Task: estimate the r2SCAN+rVV10 result for Be-substituted polar orthorhombic ZrO2 with Be on 3.12% of cation sites and 1.56% of the O sites vacant to compensate it ((001) film, -2% biaxial strain, Zr31BeO63 SQS cell, homogeneous polarization switching via Pbcm with O crossing the cation planes).
Answer: transition-state cell volume normalized per cation site 32.66 Å³ and calculated band gap (at the transition state) 3.59 eV

Q: What does optB86b-vdW give for an antiparallel-oriented AlSe-on-SnS2 heterobilayer (GaSe-type AlSe), AbC-BaaB (stacking notation starts at the bottom, capitals mark anions, common in-plane lattice imposed on the layers) (remark: not checked against measurements; sensitive to the choice of valence shells)?
A: The energy relative to AbC AccA stacking is 6.87 meV per unit cell and the perpendicular distance between facing atomic planes of neighbouring layers is 3.134 Å.

Q: What does optB88-vdW on rev-vdW-DF2 geometries give for an ordered monolayer of the phosphonic acid C8H19O3P (R-PO(OH)2 → RPO3H* + ½ H2, R = octyl) on pristine (110) face of RuAl (surface density 3.99 molecules per nm², 1 in each cell) (remark: this kind of calculation missed its lab check; r2SCAN+rVV10's magnetism here may be an artefact; such changes were mostly too negative; noisy by about 0.05 eV)?
A: The work-function modification Δϕ due to the coating is -1.02 eV.

Q: What does r2SCAN+rVV10 on r2SCAN geometries give for an extra Y atom in hydrogenated amorphous silicon, with 10% H (mean over cells' lowest sites) (remark: not checked against measurements; a learned potential made the glass; charge or spin leaves the guest in some cells; inside a band)?
A: The (3+/2+) thermodynamic transition level above the valence band edge is -0.10 eV.

Task: estimate the hybrid DFT (HSE06) result for the nitrogen vacancy with an added hydrogen atom near the interface of Si3N4 deposited on the polar faces of Al0.25Ga0.75N (1.4 Å inside Al0.25Ga0.75N from interface 1, where its (0001) metal face meets Si3N4) (remark: one site in one model; the passivant doesn't stay bonded at the defect; its depth differs with its charge; this method missed its lab check).
Answer: 69Ga isotropic hyperfine interaction at the main spin-bearing atom, charge state +3 190.6 MHz

Q: What does RPBE give for O diffusion along the coincidence interface of Ir(111) with O-terminated α-quartz SiO2(0001) (13:4 coincidence cell, rotation angle 13.9°, SiO2 strained by -0.4% and -0.4%) (remark: the same calculation in r2SCAN missed its lab check; an idealized interface; metastable, as the host can rebuild around the defect)?
A: The excess energy of O on an interstitial site over the most favorable O configuration there is 0.19 eV.

Q: What does LAK on r2SCAN geometries give for a Zn atom (neighbours O at 1.92, 2.00 and 2.06 Å; H at 1.64 Å; nearest metal Zn at 2.98 Å; 1.64 Å from the defect) at an O vacancy holding one H (charge -1; as H on metal; the missing O was bonded to 2 In and 2 Zn; nearest metals In at 1.7 Å, In at 2.1 Å, Zn at 2.3 Å, Zn at 2.3 Å and In at 3.2 Å) in amorphous indium gallium zinc oxide with an atomic ratio of In:Ga:Zn = 4:2:3 (remark: such values missed their lab check; a learned potential made the glass; metals trap two of the electrons, and in HSE06 such forms are almost never as stable as charge +1)?
A: The C_Q(⁶⁷Zn) is 14.4 MHz and the EFG asymmetry parameter η is 0.02.

Q: What does hybrid DFT (HSE06) give for the Si_{C}–C_{i} complex in cubic diamond (C) (charge +1, spin 1/2, about Cs symmetry, nucleus: C with 4 C at 1.51 to 1.55 Å, 2.3 Å from the atom with the most spin, mean of 2 alike)?
A: The A(¹³C) principal value (smallest in magnitude) is 26.4 MHz, the intermediate-magnitude principal value of the ¹³C hyperfine tensor is 27.1 MHz, the largest-magnitude principal value of the ¹³C hyperfine tensor is 40.3 MHz and the core contribution to A_iso(¹³C) is -3.87 MHz.

Q: What does HSE06 ΔSCF on r2SCAN+rVV10 geometries give for an F atom (bonded to Hf of the surface) of reacted TaF5 (split into F4Ta (on Hf and O) and F (on Hf)) on pristine (-111) facet of m-HfO2 (adsorbate coverage of 0.76 per nm²) (remark: not checked against measurements; other products may be lower)?
A: The core-level F 1s binding-energy shift relative to F bonded to Ta in gaseous TaF5, a mean over 5 such atoms is -4.02 eV.

Task: estimate the r2SCAN ΔSCF on r2SCAN+rVV10 geometries result for a surface Ta atom (bonded to 10 Ta, and to Al of the adsorbate; level with the adsorbate-free surface's top heavy atom; one of 2 alike) beside the adsorbed product of the step AlMe2* → AlMe* + Me* (earlier: AlMe3 monomer dissociates at its bond to Me) on clean Ta(110) (adsorbate coverage of 0.81 per nm²) (remark: its lab check passed, but had no case like this; the product may have lower forms).
Answer: Ta 4f7/2 core-level binding energy relative to E_F (calibrated against one experimental peak) 21.67 eV, tantalum 4f7/2 core-electron binding energy shift (ΔCEBE) from the same level in the substrate 0.10 eV, initial-state term of ΔE_B(Ta 4f7/2) relative to the substrate line 0.16 eV and screening component of the substrate-referenced tantalum 4f7/2 binding-energy shift -0.06 eV

Task: estimate the r2SCAN+rVV10 result for the etch step (*N)2(*NH)Si(NH2) + HF(g) + HF(g) → (*N)2(*NH)SiF + HF(g) + NH3(g) (HF replacing NH2, with a second HF as the proton's relay) on a-Si3N4 with 4.3 NH2/nm² and 4.3 NH/nm² (Si site, reactant r(Si-N) = 1.71, 1.71, 1.81, 1.85 Å, rupture of the 1.71 Å bond, A_cell = 1.16 nm²) (remark: its edge-sharing tetrahedra may be unusually reactive; one patch of a glass that a learned potential made; one site of one small amorphous model; the surface is metastable, as it has a lower form).
Answer: ZPVE term in ΔE_r (sep. reactants → sep. products) 0.03 eV

Q: What does ωB97X-D3(BJ) give for the transition state of the gas-phase ligand exchange WH2Cp2 + SiH3N(CH3)2 → WH(N(CH3)2)Cp2 + SiH4 (singlet path)?
A: The imag. freq. (abs. value) is 508 cm⁻¹, the W–Si distance for the extra bond between the two reactants is 3.46 Å, the Mayer bond order of the extra tungsten–silicon bond connecting the two reactant fragments is 0.19 and the q_Hirshfeld (first reactant fragment) is 0.32 e.